Task: estimate the r2SCAN meta-GGA result for the Ba-Ni-Al compound BaNi2Al in P2/m, monoclinic.
Answer: net magnetic moment μ 0.00 μ_B/atom

Q: What does r2SCAN meta-GGA give for the Y-Pt-In compound YPt2In in Fm-3m, cubic?
A: The shear modulus G is 22 GPa and the Young's modulus is 63 GPa.

Task: estimate the r2SCAN meta-GGA result for the Sr-Sn compound Sr3Sn in Pm-3m, cubic.
Answer: shear modulus G 23 GPa and Young's modulus 52 GPa

Q: What does HSE06 hybrid DFT give for manganese zirconium oxide (Mn5ZrO8) in C2221, orthorhombic?
A: The computed VBM–CBM gap is 1.53 eV.

Q: What does r²SCAN+rVV10 give for vanadium ditelluride in P-3m1, trigonal?
A: The FM stabilisation energy with both spin configurations on a common structure is -12.9 meV per magnetic atom, the change in E_AFM − E_FM per 1% volume expansion is 1.77 meV per magnetic atom, the ratio of local moment magnitudes in the ferromagnetic state to those in the antiferromagnetic state is 1.02 and the excess volume ΔV/V of the FM configuration over the antiparallel configuration is 1.13 %.

Q: What does HSE06 hybrid DFT give for cobalt(II) fluoride in P-31m, trigonal?
A: The computed direct band gap is 5.04 eV and the theoretical density is 4.64 g/cm3.
Experiment gives CoF2 (P42/mnm) a density of 4.46 g/cm³ (298 K).

Task: estimate the r²SCAN+rVV10 result for GaSbTe3 in C2/m, monoclinic (no spin).
Answer: formation energy -0.17 eV per atom

Task: estimate the evGW0 result for Hf2N2S in P-3m1.
Answer: computed VBM–CBM gap 1.98 eV